Simulation summary

r2SCAN meta-GGA gives an ordered alloy with Y on 1 of 16 Cu sites in Cu in Fm-3m (neutral Cu15Y cell of symmetry Im-3m) an average lattice constant a (per host unit cell) of 3.683 angstrom.

r2SCAN on HSE06 geometries predicts that a tantalum atom occupying a hafnium lattice site in ZrHfO$_4$ in Pc (polar orthorhombic phase, Hf and Zr in alternate (001) planes, charge -1, spin 1, about C1 symmetry, nucleus: Hf with 7 O at 2.05 to 2.22 Å, 3.48 Å from the atom with the most spin) (remark: hardly checked against measurements for such a metal; the isotropic part lacks core polarization) has an isotropic hyperfine coupling constant of ¹⁷⁷Hf of 8.71 MHz and an axial part (A∥ − A$_{iso}$)/2 of the ¹⁷⁷Hf hyperfine tensor of -0.26 MHz.

r2SCAN meta-GGA predicts that an added Au atom in a-SiN:H (H content 20 at.%) (charge -1, mean over cells' lowest sites) (remark: the glass is a bond-switching model) has a net atomic charge of Au from Bader analysis of -0.30 e and a net spin moment of 0.0 Bohr magnetons.

optB88-vdW on rev-vdW-DF2 geometries predicts that an ordered monolayer of the carboxylic acid C11H5F17O2 (R-COOH → RCOO* + ½ H2, R = 1H,1H,2H,2H-perfluorodecyl) on bare Ni(111) surface (2.75 molecules per nm², 1 per cell) (remark: not checked against measurements; uncertain by about 0.2 μB) has a change in slab spin moment due to the molecular overlayer (ferromagnetic state) of 0.0 μB per molecule.

r2SCAN ΔSCF on r2SCAN+rVV10 geometries predicts that a surface Mo atom (bonded to 10 Mo, and to N of the adsorbate; 0.2 Å above the adsorbate-free surface's top heavy atom; one of 3 alike) beside intact adsorbed Ta(NtBu)(NEt2)3 on clean Mo(110) surface (coverage 0.65 per nm²) (remark: its lab check passed, but had no case like this) has a binding energy of the Mo 3d5/2 photoemission line (zero at the Fermi level, calibrated using one measured line) of 227.83 eV, a Mo 3d5/2 binding energy shift relative to the substrate peak of -0.06 eV, an initial-state contribution to the substrate-referenced molybdenum 3d5/2 binding-energy shift of 0.06 eV and a final-state relaxation term in BE(Mo 3d5/2) − BE(substrate Mo 3d5/2) of -0.12 eV.

rev-vdW-DF2 on r2SCAN+rVV10 geometries predicts that the reaction Si-CH3 + H2S → Si-SH + CH4 of one molecule with one Si-CH3 bond in organosilica glass (SiCOH) with Si:CH3 = 3:1 (model composition Si$_{30}$C$_{10}$O$_{55}$H$_{30}$) (at the bond with the lowest transition state found) (remark: barely checked against measurements; the glass is a bond-switching model; probably about 0.2 eV too low, to judge by coupled cluster on molecules) has an E$_{act}$ with respect to the molecule's most favorable state next to the bond of 2.37 eV.

RPBE//r2SCAN+rVV10 predicts that the ligand transfer F* + B(NMe2)3 → NMe2* + BF(NMe2)2, which hands NMe2 to a top La atom (originally bonded to 9 F) on LaF3(0001) (1.33 nm² cell) (remark: not checked against measurements; other bonds change too) has a ΔE$_{rxn}$ (separated reactants → separated products) of 1.53 eV, a ΔE from separated reactants to adsorbed products, prior to desorption of 2.40 eV and an energy of the desorbed gaseous product relative to its adsorbed state of -0.87 eV.

r2SCAN on HSE06 geometries predicts that a niobium atom occupying a gallium lattice site in GaN (charge 0, spin 1, about C3v symmetry, nucleus: Nb with 4 N at 2.06 to 2.16 Å, part of the defect and with the most spin) (remark: transition-metal guests' couplings missed their lab check; the orbital term is left out, and may be large; in a test radical the isotropic part was over 25% off the all-electron value) has an anisotropic hyperfine constant b of ⁹³Nb (A∥ = a + 2b) of 19.7 MHz.